{"compound": "HI* dissociation into H* and I* on (CH3)3CN-covered Mo(110) ((CH3)3CN coverage 2.9 nm⁻²)", "system": "surface cell area 1.75 nm²", "method": "RPBE//rev-vdW-DF2", "remark": "any barrier to entering the layer is left out; the saddle is mainly another motion than the bond's breaking", "ETS relative to the gas-phase reactant [eV]": 0.52}